We ran r2SCAN meta-GGA on Ca$_2$In (I4/mmm, No. 139) and found that its average band velocity magnitude at E$_F$ is 6.008 10⁵ m/s. When NbSe (P4/nmm, No. 129) is calculated with r2SCAN meta-GGA (remark: doubtful), the average band velocity magnitude at E$_F$ is 3.809 10⁵ m/s. We ran SCAN+rVV10 on Ni$_2$CuGa (P4/mmm, No. 123) (remark: doubtful) and found that its average band velocity magnitude at E$_F$ is 3.694 10⁵ m/s. When AuAgIn2 (P3m1) (at 4 GPa) is calculated with TPSS (remark: doubtful), the average band velocity magnitude at E$_F$ is 9.716 10⁵ m/s. When Cu3Au-type VPt$_3$ (+2% equibiaxial strain in (001)) is calculated with DFT (PBEsol) (remark: doubtful), the average band velocity magnitude at E$_F$ is 2.449 10⁵ m/s. When Au$_2$CdZn (P4/mmm, No. 123) (optimized from a Cmmm geometry) is calculated with PBEsol+D3(BJ) (remark: doubtful), the average band velocity magnitude at E$_F$ is 14.34 10⁵ m/s. We ran HSE06 hybrid DFT on B11 TiAg (P4/nmm) (-0.8% uniaxial strain along [110]) (remark: doubtful) and found that its average band velocity magnitude at E$_F$ is 5.392 10⁵ m/s. We ran r2SCAN meta-GGA on In$_2$Bi (Fm$\bar{3}$m, No. 225) (remark: doubtful) and found that its average band velocity magnitude at E$_F$ is 5.647 10⁵ m/s.